Simulation summary

- Sc₃TiPt₄ in No. 139: r²SCAN reflectance (450 nm) 20 %, reflectance (550 nm) 55 %, reflectance (633 nm) 68 %, reflectance (650 nm) 67 %
- YAgAu₄ in No. 216: r²SCAN energy of formation -0.4 eV/atom
- Li₂Hg₂In in No. 127: r²SCAN mean Bader charge (Li) 0.87 e, mean Bader charge (Hg) -0.86 e, mean Bader charge (In) -0.02 e
- HfWMn in Imma: r²SCAN largest spin moment within a sphere 2.25 μB, best other order less best altermagnet -223 meV per magnetic atom
- CsMo(AsO₄)₂ in No. 2: r2SCAN+U effective density of valence states at 300 K 4.1e+20 per cm³, distance to the next valence band of its spin 1.05 eV, distance to the valence top of the other spin 1.13 eV
- LaPtO3 in Pbcm: HSE mean electron mass 2.30 m_e
- ZnGa₅O₈ in No. 216: r²SCAN interband ε2 (0.5 eV) 0.00, interband ε2 (0.75 eV) 0.00, interband ε2 (1 eV) 3.5, interband ε2 (1.25 eV) 2.9, interband ε2 (1.5 eV) 2.4, interband ε2 (2 eV) 0.65
- La₆PdGe₂ in No. 189: r²SCAN quadrupole coupling size (Ge) 3.08 MHz, highest NQR line (Ge) 0.513 MHz
- Ba₃In₂Se₆ in No. 15: r2SCAN+rVV10 shifted to the HSE06 gap onset of direct absorption at 1 per μm 2.93 eV, computed onset above band gap 0.14 eV, onset of direct absorption at 10 per μm 3.34 eV, direct absorption at 589 nm 0.00 per μm, efficiency of an ideal solar cell 0.5 μm thick by direct absorption 5.7 %
- Li₂NiSnO₄ in No. 119: r2SCAN+U mean electron mass 0.44 m_e
- URu₆P₄ in No. 187: r²SCAN states at the Fermi level per eV per atom of its element (U 6d) 0.15, states at the Fermi level per eV per atom of its element (U 5f) 2.00, states at the Fermi level per eV per atom of its element (Ru 4d) 0.66, states at the Fermi level per eV per atom of its element (P 3p) 0.12
- wurtz-kesterite Ag₂CdSnS₄: r2SCAN+rVV10 elastic constant (C11) 92.2 GPa, elastic constant (C12) 48.8 GPa, elastic constant (C13) 46.4 GPa, elastic constant (C22) 75.6 GPa, elastic constant (C23) 51.1 GPa, elastic constant (C33) 73.8 GPa
- Ti₆MnBi₂ in No. 189: r²SCAN energy of formation -0.2 eV/atom
- NbRu₂Ir in No. 123: r²SCAN interband ε2 (3 eV) 31, interband ε2 (5 eV) 12
- Ba₃Te₂ in No. 166: r2SCAN+rVV10 energy of formation -1.6 eV/atom
- Zr₅Se₄ in No. 87: r²SCAN nearest neighbours (Zr–Se) 2.76 Å
- Cs2CrPu3O12 in C2/m: r2SCAN+U site moments (Cr) 2.25 μB
- cubic spinel Zn2GeO4 in Fd-3m: r²SCAN elastic constant (C11) 267 GPa, elastic constant (C12) 158 GPa, elastic constant (C44) 92.7 GPa
- Ca₂TaPt₃Si₄ in No. 115: r²SCAN width of hyperbolic range 0.00 eV, mean interband ε2 from 800 to 2500 nm 29
- Zr₂Ni₂Al in No. 127: r²SCAN absorption of a small sphere in water (400 to 700 nm) 13 μm²/μm³, absorption of a small sphere in water (700 to 1350 nm) 4.4 μm²/μm³
- Sr2Cu4Ge3Si in P-4m2: r²SCAN states at the Fermi level 0.38 per eV per atom
- Li₄IrO₅ in No. 2: r2SCAN shifted to the HSE06 gap computed onset above band gap 0.06 eV, onset of direct absorption at 10 per μm 2.26 eV, direct absorption at 589 nm 0.00 per μm, efficiency of an ideal solar cell 0.5 μm thick by direct absorption 18.3 %
- Mg₂CdSnCl₈ in No. 10: r2SCAN+rVV10 shifted to the HSE06 gap refractive index at long wavelengths 1.91, electronic permittivity 3.64, refractive index at 589 nm 1.96, birefringence at long wavelengths 0.023, birefringence at 589 nm 0.027, Abbe number 23
- LiSr3Be3(BO3)3F4 in R3m: HSE computed band gap 6.8 eV